First-principles data

Within RPBE on r2SCAN geometries, one impact of a neutral 15 eV Ar atom on Mo(110) with 0.5 ML O in threefold hollows, (2×1) (polar angle 0°, aim offset 0.1 Å from the middle of the largest open gap between the top atoms, incoming line 1.57 Å from Mo (0.1 Å below top) and 1.60 Å from Mo (0.1 Å below top), 0 K substrate, at the moment the projectile feels the largest force) (remark: not checked against measurements; one trajectory, not a mean) is found to have a PE vs. resting slab + distant projectile of 11.15 eV. Within rev-vdW-DF2, H₂O on Rh(111) in the presence of preadsorbed EtCp (1.9 ligands/nm²) (A = 1.57 nm²) is found to have a maximum O-H bond length within the adsorbate of 0.99 Å. silicon at the Σ5 [001](210) symmetrical tilt grain boundary in fcc aluminum (occupying Al lattice sites, 5.61 solutes per nm²) was studied in PBEsol + Landauer transport (remark: the same calculation in r2SCAN missed its lab check on pure metals' clean boundaries; the solute changed the boundary's structure; may not be converged), where its RA_doped − RA_clean equals -0.017 fΩ m², its AR equals 0.369 fΩ m², its mean reflection coefficient for electrons equals 35.6 % and its areal Landauer conductance equals 0.9636 ×10¹⁵ S/m². Si on Hf's site near the interface of Hf0.5Zr0.5O2/SiO2 on Si(001) (interface 2: first SiO₂/Hf₀.₅Zr₀.₅O₂ interface, depth in amorphous Hf₀.₅Zr₀.₅O₂: 0.9 Å, nearest neighbors of site: 6 O) was studied in TASK (remark: one site in one model; one charge is only metastable; the glass itself may hold the carrier; not converged with the cell's size; the same calculation in HSE06 missed its lab check), where its thermodynamic charge-state transition energy (0/-1) from the top of the silicon valence band equals 1.48 eV. Within TASK, an As vacancy near the interface of pseudomorphic In0.5Al0.5As on In0.5Ga0.5As(001) (0.7 Å into the In0.5Ga0.5As from interface 1, at a site bonded to 1 Al + 1 Ga + 2 In) (remark: one site in one model; one charge is only metastable; the defect moves or rebonds away from this site; not converged with the cell's size; the same calculation in HSE06 missed its lab check) is found to have a thermodynamic charge-state transition energy (-1/-3) from the valence band top of In₀.₅Ga₀.₅As of 1.11 eV and a thermodynamic charge-state transition energy (-2/-3) from the valence band top of In₀.₅Ga₀.₅As of 1.06 eV. The reaction 1/2 O2(g) → O(surface) on Cl-terminated Ge(111) (one Cl per top Ge) with 14.4 O per nm² adsorbed (cell area 1.25 nm²) was studied in rev-vdW-DF2//r2SCAN+rVV10 (remark: r2SCAN+rVV10 missed its lab check on metals; a rebuilt layer, which a real surface needn't reach), where its average reaction energy from zero to this coverage equals -2.28 eV and its interval-averaged reaction energy (coverage from 7.2/nm² to the current coverage) equals -2.43 eV. Within HSE06 on r2SCAN+rVV10 geometries, a free-standing Hf₀.₅Zr₀.₅O₂ slab (parent phase: polar orthorhombic Pca21, orientation: (101), cation layers: 4) (P ∥ c, alt. Hf/Zr planes, 1×2 cell, 1 O²⁻ per 74 Å² relocated from (−) face to (+) face) (remark: not checked against measurements; it may have no barrier to the lower form; only metastable) is found to have a vacuum level difference between the polar faces (positive minus negative) of 0.02 eV. Si-O bond breaking by HF(aq) in SiO₂ modeled as a Si(OH)F₂-OSiH₃ cluster (with 6 extra explicit water molecules and 1 M etchant, via an associative route) was studied in ωB97M-V/SMD//B3LYP-D4 (remark: this method missed its lab check; the change with temperature is unreliable), where its Gibbs free energy barrier at 80 °C (largest rise from the reactants or any preceding minimum) equals 44.9 kJ/mol and its log10 of the pseudo-first-order Eyring rate constant per bond in s⁻¹ at 80 °C and 1 mol/L etchant equals 6.2. Within r2SCAN with semicore states, a Zn atom (bonded to 4 O at 1.87 to 2.09 Å) (the higher in coupling of 2 such) in amorphous oxide of Ga and Zn in the atomic ratio 1:2 (pristine, quenched model 3) (remark: such values missed their lab check; a learned potential made the glass) is found to have a ⁶⁷Zn NMR quadrupolar coupling parameter C_Q of 23.7 MHz. Within HSE06, Sc on Si's site next to a vacancy of C in 4H-SiC (P63mc) (4H polytype, charge 0, spin 1/2, on the hexagonal site of C and the quasi-cubic site of Si, about Cs symmetry, nucleus: Sc with 4 C at 2.13 to 2.91 Å, part of the defect, 2.84 Å from the atom with the most spin) is found to have a spin-up minus spin-down electron count in the atom's Voronoi cell of 0.156 electrons, a Ns↑ − Ns↓ in the atom's PAW sphere of 0.003 electrons, a p-projected spin magnetization within the atom's PAW sphere of 0.013 electrons and a d contribution to the site's PAW-sphere spin magnetisation of 0.099 electrons. Within HSE06, Si on Zr's site next to Y on Zr's site in monoclinic ZrO2 (P21/c) (charge 0, spin 1/2, about C1 symmetry, nucleus: Si with 4 O at 1.63 to 1.69 Å, part of the defect, 3.23 Å from the atom with the most spin) (remark: a lower, rearranged state exists; the isotropic part lacks core polarization) is found to have a ²⁹Si A-tensor principal component of least magnitude of 0.21 MHz, an intermediate-magnitude principal value of the ²⁹Si hyperfine tensor of 1.03 MHz and a silicon-29 hyperfine interaction along the principal axis of strongest coupling of 1.09 MHz. A defect pair of Ba incorporated on the Hf sublattice and W incorporated on the Hf sublattice in monoclinic HfO₂ (charge -2, spin 1, about C1 symmetry, nucleus: Hf with 7 O at 1.93 to 2.48 Å, 3.53 Å from the atom with the most spin) was studied in DD-PBE0 on HSE06 geometries, where its spin-up minus spin-down electron count in the atom's Voronoi cell equals 0.018 electrons.